* Ta5Co (C2/m), (100) surface, 9.6 Å film: GGA-PBEsol density of states N(E) averaged over approximately E_F ± 0.2 eV 1.216 states/eV per atom, spin polarisation near the Fermi level 7.65 %, highest spin magnetic moment among all atomic sites 0.607 μ_B
* monoclinic S2SiTe3Y6 (C2/m), (010) facet, 12.2 Å film: HSE density of states N(E) averaged over approximately E_F ± 0.2 eV 0.425 states/eV per atom
* 3R-CaGe2 (R-3m), (11-20) facet, 9.9 Å film: DFT-LDA density of states N(E) averaged over approximately E_F ± 0.2 eV 0.544 states/eV per atom
* CaLaSi2 (Cmcm), (001) surface, 6.6 Å film: r²SCAN density of states N(E) averaged over approximately E_F ± 0.2 eV 0.387 states/eV per atom